Relaxed structures from a DFT study of interstitial Mg at the threading mixed (a+c) dislocation in AlN (P63mc)

They can include metastable forms and reference structures, such as a clean host or a free molecule. Learned potentials proposed many of the starting structures, and made any amorphous part.

The defect in the dipole's cell (Al336MgN336, charge +2), relaxed in r2SCAN:
673
Lattice="18.421 -18.8895 1.8583 18.7425 18.8895 -2.6399 0 0 9.9566" pbc="T T T"
N 13.584 11.771 -1.626
N 22.908 11.656 -1.537
Al 27.48 7.239 -1.419
N 16.747 11.736 -1.435
N 19.856 11.696 -1.402
Al 25.939 9.858 -1.274
N 21.598 14.377 -1.253
N 18.542 14.419 -1.182
N 15.461 14.5 -1.205
Al 26.062 4.581 -1.054
Al 24.433 7.21 -1.086
Al 13.523 9.883 -1.147
Al 15.121 7.187 -0.997
Al 22.884 9.873 -0.995
Al 24.476 12.524 -1.013
Al 23.029 4.524 -0.85
Al 18.266 7.209 -0.879
Al 21.37 7.202 -0.91
Al 16.678 9.909 -0.917
Al 19.804 9.892 -0.876
Al 15.228 12.661 -0.859
N 20.425 17.105 -0.933
N 17.352 17.162 -0.882
Al 27.903 2.031 -0.764
Al 16.833 4.511 -0.801
Al 19.953 4.519 -0.774
Al 21.434 12.572 -0.8
Al 24.835 1.861 -0.688
Al 18.348 12.599 -0.749
Al 34.537 1.018 -0.581
Al 31.432 1.232 -0.607
Al 18.669 1.822 -0.589
Al 21.754 1.826 -0.616
Al 29.591 -0.496 -0.51
Al 17.065 15.346 -0.49
Al 20.133 15.293 -0.529
Al 26.62 -0.778 -0.426
N 31.865 4.676 -0.319
Al 18.951 18.023 -0.218
Al 9.448 0.455 -0.069
Al 33.41 3.713 -0.08
N 7.095 4.411 -0.015
Al 28.417 -3.333 0.106
Al 6.569 0.784 0.066
Al 3.519 0.875 0.085
Al 13.172 -3.683 0.224
N 28.955 4.662 0.307
N 8.82 7.078 0.289
Al 5.433 3.538 0.396
N 10.373 9.834 0.415
N 10.372 4.267 0.471
N 27.426 7.258 0.46
N 8.725 -4.668 0.63
Al 8.621 3.426 0.601
N 25.894 9.886 0.611
Al 11.763 -6.374 0.698
Al 30.529 3.937 0.706
Al 7.18 6.191 0.696
N 11.961 7.103 0.651
N 7.178 -7.277 0.789
Al 30.423 -6.263 0.773
N 30.724 -4.334 0.764
N 26.045 4.561 0.826
N 24.409 7.213 0.801
N 13.546 9.871 0.762
Al 29.003 6.42 0.873
N 15.135 7.175 0.917
N 22.853 9.891 0.896
N 24.419 12.566 0.874
Al 10.253 -9.021 0.967
Al 10.277 -3.872 0.993
N 32.698 -1.577 1.049
N 13.676 4.409 0.96
N 23.037 4.51 1.042
Al 10.353 6.106 1.037
N 18.27 7.209 1.025
N 21.363 7.202 0.985
Al 27.467 9.014 1.033
N 16.67 9.924 0.994
N 19.786 9.906 1.023
N 15.207 12.669 1.039
N 27.953 1.956 1.118
N 16.853 4.493 1.107
N 19.968 4.508 1.126
N 21.388 12.601 1.096
Al 8.749 -6.414 1.199
N 5.842 -4.575 1.176
N 24.862 1.831 1.209
Al 11.927 8.935 1.194
N 18.314 12.622 1.154
Al 32.404 -3.405 1.315
N 34.534 1.039 1.32
N 31.465 1.329 1.283
N 12.501 1.614 1.324
N 15.601 1.765 1.306
N 18.692 1.803 1.313
N 21.778 1.806 1.284
Al 25.976 6.351 1.3
Al 13.683 11.649 1.339
N 29.56 -0.551 1.358
Al 27.61 3.751 1.38
Al 13.557 6.244 1.418
Al 24.411 8.987 1.37
N 20.055 15.329 1.366
N 16.958 15.359 1.405
N 7.807 -1.966 1.503
N 20.497 -0.901 1.512
N 23.571 -0.89 1.489
N 26.627 -0.818 1.461
Al 12.158 3.435 1.537
Al 22.926 6.308 1.541
Al 15.105 8.978 1.483
N 4.751 -1.831 1.623
N 11.321 -1.328 1.628
N 14.344 -0.993 1.625
N 17.422 -0.915 1.554
Al 24.604 3.642 1.63
Al 16.723 6.302 1.603
Al 19.842 6.31 1.636
Al 18.238 9.006 1.599
Al 21.342 8.988 1.562
Al 22.927 11.652 1.553
N 22.327 -14.385 1.717
N 19.211 -14.334 1.739
Al 7.401 -3.747 1.734
N 19.212 -3.61 1.733
N 22.289 -3.609 1.7
N 25.378 -3.58 1.732
Al 34.316 -0.78 1.706
Al 15.318 3.579 1.713
Al 21.541 3.616 1.744
Al 16.744 11.718 1.651
Al 19.859 11.682 1.681
N 18.883 18.058 1.678
N 16.156 -3.633 1.848
Al 31.317 -0.524 1.824
N 9.418 0.49 1.792
Al 18.446 3.613 1.77
N 33.381 3.777 1.788
Al 21.581 14.358 1.83
Al 15.308 14.472 1.811
N 16.15 -14.272 1.896
N 20.925 -11.686 1.868
N 24.071 -11.739 1.922
N 19.416 -8.994 1.946
N 22.532 -9.021 1.917
N 17.824 -6.309 1.944
N 20.912 -6.315 1.853
N 24.024 -6.319 1.878
Al 23.356 0.932 1.919
Al 26.466 1.026 1.858
Al 29.629 1.466 1.944
Al 18.503 14.392 1.881
Al 18.874 -17.962 1.987
N 17.827 -11.647 1.969
N 25.673 -9.037 2.034
N 27.146 -6.279 2.036
Al 4.429 -3.639 2.002
N 28.48 -3.438 1.979
N 6.575 0.825 1.954
Al 14.123 0.833 2.003
N 3.532 0.903 1.983
Al 17.186 0.899 1.98
Al 20.266 0.912 1.96
N 16.331 -8.984 2.118
N 13.144 -3.758 2.09
Al 33.061 1.994 2.064
Al 20.399 17.081 2.141
Al 20.738 -15.29 2.229
N 14.759 -11.612 2.237
N 14.767 -6.343 2.17
Al 18.991 -1.799 2.191
Al 22.061 -1.79 2.157
Al 25.142 -1.742 2.154
Al 28.232 -1.548 2.17
Al 11.176 0.522 2.176
Al 17.32 17.134 2.182
Al 17.671 -15.244 2.316
Al 15.932 -1.824 2.27
Al 9.496 -1.492 2.337
Al 6.366 -1.012 2.291
N 5.457 3.577 2.303
Al 22.464 -12.619 2.424
N 13.259 -8.976 2.436
Al 17.713 -4.508 2.436
Al 20.765 -4.506 2.352
Al 23.845 -4.496 2.358
Al 12.895 -1.97 2.388
Al 3.277 -0.916 2.364
Al 19.367 -12.578 2.453
Al 20.963 -9.906 2.501
Al 24.076 -9.942 2.54
Al 19.379 -7.203 2.508
Al 22.463 -7.217 2.47
Al 26.938 -4.434 2.458
N 8.645 3.447 2.497
N 30.396 3.677 2.466
Al 16.311 -12.534 2.641
Al 17.886 -9.881 2.61
Al 25.567 -7.216 2.565
N 11.71 -6.342 2.576
Al 14.706 -4.554 2.64
N 7.212 6.221 2.606
N 11.718 -11.599 2.654
Al 27.204 -9.999 2.734
Al 16.328 -7.206 2.679
N 30.374 -6.341 2.675
Al 30.323 -4.258 2.734
Al 8.205 1.598 2.657
Al 5.127 1.747 2.671
Al 2.052 1.809 2.686
N 10.201 -8.996 2.847
Al 28.618 -7.266 2.775
N 10.146 -3.653 2.764
Al 31.95 4.589 2.798
N 28.952 6.358 2.752
Al 14.83 -9.856 2.868
N 27.421 8.98 2.915
Al 13.29 -12.476 3.026
Al 13.288 -7.21 2.998
N 10.409 6.126 2.96
N 8.69 -6.358 3.077
Al 11.702 -4.554 3.094
Al 7.099 4.371 3.052
N 11.947 8.971 3.113
N 32.193 -3.445 3.174
N 27.516 3.667 3.246
N 25.925 6.312 3.186
N 13.51 11.794 3.245
Al 11.783 -9.852 3.254
N 13.578 6.25 3.327
N 24.372 8.967 3.258
Al 10.262 -7.248 3.443
N 12.136 3.455 3.428
Al 29.076 4.621 3.427
N 22.886 6.284 3.434
Al 8.789 7.067 3.358
N 15.082 9.031 3.393
N 22.905 11.656 3.442
N 24.543 3.599 3.521
N 16.707 6.307 3.507
N 19.812 6.299 3.536
N 18.22 9.019 3.502
N 21.317 8.984 3.457
Al 10.323 9.867 3.516
N 7.293 -3.658 3.598
N 34.242 -0.77 3.591
N 15.294 3.567 3.619
N 21.494 3.585 3.642
Al 10.406 4.287 3.555
Al 27.48 7.239 3.559
N 19.846 11.696 3.579
N 16.702 11.759 3.561
N 31.29 -0.566 3.7
N 18.411 3.593 3.673
Al 11.937 7.115 3.708
Al 25.938 9.857 3.705
N 21.6 14.376 3.722
N 15.401 14.523 3.743
Al 8.845 -4.624 3.75
N 23.311 0.892 3.82
N 26.415 0.975 3.76
N 29.556 1.333 3.83
Al 13.476 9.946 3.834
N 18.55 14.412 3.78
N 18.88 -17.941 3.886
Al 7.226 -7.255 3.889
N 4.348 -3.591 3.891
N 14.097 0.802 3.898
N 17.152 0.868 3.879
N 20.225 0.879 3.86
N 33.035 2.039 3.946
Al 26.059 4.584 3.924
Al 24.431 7.211 3.893
N 28.186 -1.598 4.042
N 11.155 0.556 4.05
Al 13.648 4.452 4.02
Al 15.107 7.2 3.984
Al 22.881 9.873 3.983
Al 24.474 12.524 3.965
N 20.425 17.105 4.042
N 20.752 -15.264 4.131
N 18.951 -1.833 4.089
N 22.026 -1.825 4.057
N 25.113 -1.781 4.058
Al 32.64 -1.682 4.07
Al 23.026 4.526 4.128
Al 18.26 7.215 4.099
Al 21.367 7.203 4.069
Al 16.66 9.921 4.059
Al 19.798 9.892 4.103
Al 15.141 12.673 4.114
N 17.348 17.171 4.09
N 17.67 -15.221 4.21
N 15.891 -1.863 4.166
N 9.435 -1.377 4.237
N 6.301 -0.954 4.192
Al 27.894 2.036 4.207
Al 16.828 4.516 4.177
Al 19.95 4.522 4.204
Al 18.333 12.599 4.229
Al 21.43 12.571 4.177
N 19.364 -12.56 4.349
N 22.477 -12.594 4.326
Al 5.854 -4.595 4.275
N 17.669 -4.538 4.328
N 20.732 -4.532 4.25
N 23.816 -4.521 4.262
N 26.882 -4.464 4.34
N 12.875 -2.025 4.266
N 3.21 -0.87 4.262
Al 24.826 1.869 4.289
N 20.959 -9.898 4.4
N 24.091 -9.931 4.447
N 19.354 -7.214 4.403
N 22.456 -7.225 4.373
Al 34.512 0.992 4.379
Al 31.43 1.22 4.362
Al 12.501 1.678 4.396
Al 15.582 1.795 4.381
Al 18.666 1.823 4.39
Al 21.748 1.828 4.362
Al 20.145 15.292 4.445
N 16.29 -12.516 4.526
N 17.864 -9.877 4.501
N 25.583 -7.221 4.477
N 14.643 -4.592 4.523
Al 29.567 -0.474 4.488
N 8.152 1.67 4.548
Al 17.121 15.352 4.465
Al 17.4 -17.027 4.612
N 16.284 -7.223 4.567
Al 30.256 -6.316 4.621
Al 7.753 -2.041 4.604
Al 17.401 -0.891 4.633
Al 20.467 -0.881 4.591
Al 23.532 -0.86 4.568
Al 26.579 -0.747 4.564
N 2.001 1.85 4.583
N 5.083 1.798 4.569
N 27.237 -9.981 4.653
N 28.646 -7.247 4.675
N 29.908 -4.461 4.698
Al 28.314 -3.352 4.733
Al 4.72 -1.861 4.701
Al 11.291 -1.21 4.725
Al 14.329 -0.952 4.703
N 31.865 4.67 4.66
Al 19.248 -14.367 4.822
Al 22.347 -14.415 4.793
N 14.788 -9.871 4.754
Al 19.188 -3.593 4.814
Al 22.245 -3.589 4.78
Al 25.301 -3.545 4.818
Al 18.961 18.028 4.759
N 13.237 -12.519 4.904
Al 20.936 -11.7 4.948
N 13.23 -7.242 4.881
Al 20.893 -6.305 4.932
Al 16.151 -3.608 4.935
Al 9.447 0.456 4.91
Al 33.41 3.704 4.897
Al 16.209 -14.309 4.987
Al 24.061 -11.755 4.994
Al 19.422 -8.993 5.028
Al 22.518 -9.022 4.992
Al 17.824 -6.298 5.029
Al 23.983 -6.304 4.955
N 11.616 -4.637 4.961
Al 6.566 0.785 5.044
N 7.1 4.421 4.967
Al 17.86 -11.66 5.056
N 11.734 -9.884 5.135
Al 25.639 -9.042 5.1
Al 27.083 -6.251 5.087
Al 3.514 0.875 5.063
Al 16.355 -8.983 5.208
Al 13.171 -3.683 5.203
Al 14.811 -11.637 5.332
N 10.202 -7.283 5.321
Al 14.786 -6.324 5.266
N 28.96 4.657 5.288
N 8.834 7.113 5.276
Al 5.435 3.542 5.375
N 27.428 7.256 5.438
N 10.403 9.96 5.441
Al 13.303 -8.988 5.531
N 10.374 4.28 5.452
N 8.725 -4.668 5.609
Al 8.624 3.433 5.582
N 11.962 7.135 5.626
N 25.895 9.885 5.589
Al 11.762 -6.374 5.677
Al 30.532 3.92 5.684
Al 7.189 6.208 5.676
Al 11.78 -11.626 5.753
N 7.176 -7.277 5.768
N 26.045 4.56 5.804
N 24.409 7.212 5.779
N 13.512 9.994 5.758
Al 10.252 -9.021 5.945
N 13.674 4.421 5.937
Al 29.005 6.416 5.851
N 15.121 7.205 5.894
N 22.853 9.89 5.875
N 24.42 12.565 5.852
Al 10.277 -3.874 5.971
N 32.704 -1.509 5.992
N 23.036 4.511 6.02
Al 10.359 6.124 6.014
N 18.267 7.214 6.002
N 21.362 7.203 5.964
Al 27.468 9.012 6.011
N 16.669 9.934 5.963
N 19.784 9.906 6.002
N 15.167 12.714 6.043
N 27.951 1.956 6.092
N 16.848 4.501 6.084
N 19.967 4.51 6.104
N 18.309 12.629 6.132
N 21.389 12.601 6.073
Al 8.748 -6.415 6.178
N 5.842 -4.576 6.153
N 24.862 1.832 6.19
Al 11.936 8.976 6.17
N 34.536 1.068 6.284
N 31.463 1.349 6.256
N 12.501 1.618 6.302
N 15.6 1.768 6.284
N 18.691 1.806 6.291
N 21.776 1.808 6.262
Al 25.976 6.35 6.278
Al 24.412 8.986 6.349
N 20.089 15.332 6.342
N 29.567 -0.539 6.355
Al 27.61 3.75 6.356
Al 13.555 6.259 6.396
Al 15.091 9.022 6.446
Al 13.55 11.789 6.399
N 17.068 15.384 6.36
N 17.346 -16.993 6.506
Al 29.648 -4.632 6.489
Al 32.737 -3.217 6.496
N 7.808 -1.966 6.48
N 17.421 -0.914 6.533
N 20.495 -0.901 6.491
N 23.564 -0.887 6.466
N 26.617 -0.806 6.455
Al 12.16 3.441 6.515
Al 22.926 6.309 6.519
Al 21.341 8.988 6.541
Al 22.928 11.651 6.531
N 4.751 -1.831 6.6
N 11.321 -1.327 6.606
N 14.344 -0.991 6.604
Al 24.604 3.643 6.61
Al 16.716 6.314 6.578
Al 19.839 6.312 6.614
Al 18.234 9.009 6.577
Al 16.73 11.716 6.616
N 22.327 -14.383 6.697
N 19.209 -14.337 6.717
Al 7.402 -3.748 6.711
N 19.21 -3.61 6.712
N 22.284 -3.608 6.682
N 25.361 -3.568 6.728
N 28.358 -3.398 6.685
Al 34.347 -0.729 6.678
Al 15.317 3.584 6.691
Al 18.444 3.616 6.748
Al 21.54 3.617 6.722
Al 19.858 11.68 6.657
N 18.913 18.067 6.654
N 20.927 -11.686 6.847
N 20.918 -6.315 6.833
N 16.156 -3.633 6.827
Al 31.322 -0.494 6.808
N 9.419 0.491 6.771
Al 26.468 1.031 6.845
N 33.38 3.784 6.767
Al 21.6 14.356 6.811
N 16.148 -14.276 6.873
N 24.077 -11.73 6.903
N 17.827 -11.648 6.947
N 19.418 -8.994 6.924
N 22.537 -9.019 6.896
N 17.826 -6.31 6.923
N 24.043 -6.312 6.863
N 6.575 0.826 6.933
Al 20.265 0.913 6.939
Al 23.354 0.933 6.898
Al 29.626 1.476 6.926
Al 18.561 14.392 6.876
Al 15.528 14.474 6.872
Al 18.862 -17.968 6.962
N 25.688 -9.015 7.012
N 27.227 -6.21 7.018
Al 4.432 -3.64 6.978
Al 14.123 0.836 6.981
N 3.532 0.904 6.96
Al 17.186 0.901 6.959
Al 33.062 2.005 7.048
N 16.331 -8.985 7.097
N 14.768 -6.344 7.149
N 13.145 -3.758 7.068
Al 22.059 -1.789 7.137
Al 25.135 -1.731 7.135
Al 28.235 -1.574 7.095
Al 20.419 17.083 7.123
Al 20.737 -15.29 7.207
N 14.759 -11.614 7.215
Al 15.932 -1.824 7.249
Al 18.99 -1.799 7.17
Al 11.177 0.524 7.153
Al 17.366 17.151 7.174
Al 17.666 -15.251 7.291
Al 20.765 -4.506 7.332
Al 23.843 -4.492 7.341
Al 9.497 -1.492 7.315
Al 6.367 -1.012 7.268
Al 3.279 -0.916 7.341
N 5.459 3.579 7.281
Al 19.368 -12.579 7.431
Al 22.468 -12.615 7.402
N 13.259 -8.977 7.414
Al 22.478 -7.215 7.449
Al 17.713 -4.508 7.415
Al 12.896 -1.969 7.366
N 30.394 3.674 7.449
Al 20.968 -9.904 7.479
Al 24.089 -9.929 7.519
Al 19.383 -7.203 7.486
Al 25.622 -7.192 7.537
Al 26.932 -4.376 7.451
N 8.648 3.448 7.477
Al 16.311 -12.537 7.618
N 11.719 -11.601 7.632
Al 17.887 -9.881 7.588
N 11.711 -6.343 7.555
N 30.367 -5.921 7.589
Al 14.706 -4.554 7.619
Al 8.205 1.598 7.635
Al 5.128 1.748 7.648
N 7.219 6.229 7.583
Al 27.229 -9.944 7.717
Al 16.33 -7.207 7.657
N 10.148 -3.653 7.741
Al 2.054 1.811 7.663
N 28.952 6.358 7.73
Al 14.83 -9.858 7.846
N 10.201 -8.997 7.826
Al 31.947 4.594 7.775
Al 28.804 -7.091 7.86
N 10.416 6.129 7.936
N 27.422 8.98 7.893
Al 13.29 -12.481 8.004
Al 13.289 -7.211 7.977
Al 7.1 4.374 8.028
N 8.691 -6.359 8.056
Al 11.703 -4.554 8.072
N 11.983 8.956 8.083
Al 11.783 -9.854 8.232
N 27.517 3.66 8.224
N 25.927 6.309 8.164
N 24.374 8.967 8.236
N 32.541 -3.282 8.275
N 13.586 6.246 8.306
Al 8.797 7.073 8.33
Al 10.263 -7.249 8.421
N 12.138 3.455 8.405
Al 29.073 4.622 8.404
N 22.888 6.282 8.413
N 15.118 9.01 8.352
N 21.321 8.982 8.435
N 24.547 3.594 8.501
Al 10.405 4.285 8.531
N 16.716 6.3 8.482
N 19.817 6.296 8.513
N 18.232 9.011 8.48
Al 10.371 9.866 8.473
N 7.298 -3.659 8.576
N 34.313 -0.716 8.568
N 15.297 3.565 8.597
N 21.498 3.583 8.62
Al 8.848 -4.624 8.728
N 31.333 -0.555 8.679
N 26.434 0.959 8.748
N 18.414 3.591 8.651
Al 11.944 7.104 8.689
Mg 31.041 -4.386 8.809
N 20.23 0.878 8.839
N 23.318 0.888 8.799
N 29.56 1.319 8.809
N 18.879 -17.937 8.863
Al 7.227 -7.257 8.867
N 4.359 -3.591 8.868
N 14.098 0.801 8.876
N 17.154 0.867 8.857
N 33.044 2.046 8.932
N 22.039 -1.826 9.037
N 25.136 -1.786 9.037
N 28.254 -1.703 9.016
N 11.157 0.556 9.027
Al 13.651 4.448 8.999
N 20.753 -15.262 9.108
N 15.894 -1.864 9.144
N 18.957 -1.834 9.068
Al 32.748 -1.561 9.128
N 17.671 -15.214 9.185
N 20.749 -4.53 9.23
N 23.864 -4.519 9.244
N 12.877 -2.025 9.244
N 9.438 -1.379 9.215
N 6.307 -0.954 9.17
N 3.223 -0.868 9.239
N 19.366 -12.557 9.327
N 22.482 -12.59 9.304
Al 5.862 -4.597 9.253
N 17.675 -4.538 9.307
N 20.965 -9.894 9.378
N 24.106 -9.919 9.425
N 19.361 -7.212 9.381
N 22.477 -7.22 9.351
N 25.65 -7.198 9.447
N 27.061 -4.427 9.373
Al 12.502 1.677 9.374
Al 15.584 1.793 9.36
N 16.291 -12.513 9.504
N 17.866 -9.875 9.479
N 16.287 -7.222 9.545
N 14.645 -4.591 9.502
Al 23.548 -0.863 9.55
N 8.154 1.668 9.525
N 5.086 1.796 9.546
Al 17.405 -17.016 9.589
N 27.264 -9.954 9.625
Al 7.756 -2.042 9.582
Al 17.404 -0.892 9.611
Al 20.475 -0.883 9.569
N 2.009 1.852 9.561
N 14.789 -9.87 9.732
Al 4.729 -1.862 9.68
Al 11.293 -1.21 9.703
Al 14.331 -0.952 9.681
Al 19.25 -14.364 9.8
Al 22.349 -14.413 9.771
N 28.864 -7.116 9.806
Al 19.197 -3.594 9.792
Al 22.268 -3.59 9.758
Al 25.354 -3.54 9.8
N 13.236 -12.516 9.882
Al 20.939 -11.698 9.926
N 13.231 -7.241 9.86
Al 20.904 -6.304 9.909
Al 24.013 -6.305 9.929
N 11.616 -4.636 9.939
Al 16.155 -3.608 9.913
Al 16.21 -14.305 9.966
Al 17.861 -11.658 10.034
Al 24.066 -11.749 9.971
Al 19.425 -8.991 10.006
Al 22.525 -9.019 9.97
Al 17.829 -6.298 10.007
N 11.734 -9.883 10.113
Al 25.657 -9.031 10.079
Al 27.163 -6.25 10.1
Al 16.356 -8.982 10.186
Al 14.788 -6.323 10.244
Al 14.811 -11.635 10.309
N 10.203 -7.283 10.299
Al 13.303 -8.987 10.509
Al 11.779 -11.625 10.732
N 17.361 -16.979 11.486
